At the r²SCAN level, a (010) slab of Cd1 Mg1 S2 (Pmc2₁) (7.0 Å film) shows an E_vac − E_CBM of 3.76 eV.
According to GGA-PBEsol, a neutral platinum-site vacancy (V_{Pt}) (5-fold site) in Al4 Mn1 Pt3 Y2 (P4̄m2) (30-atom cell, from the pure elements) (remark: doubtful: it relaxed to a cell whose proportions differ from the given one's by over 8%) has an E_form of 3.05 eV.
According to r²SCAN-L, CaBSi (P-6m2) (remark: doubtful: it includes the strain energy of another functional's geometry) has an E_form of -0.41 eV/atom.
At the N12-SX level, Cd2 Te5 Zn3 (Cm) shows a calculated widest band gap in the vicinity of the Fermi level of 1.791 eV and a calculated HOMO-LUMO gap of 1.791 eV. In the lab, Cd0.4Zn0.6Te (alloy, zinc blende, F-43m) shows an optical gap of 1.7 eV (film, direct; thermally evaporated, annealed at 400 C in Ar, UV-VIS-NIR spectroscopy).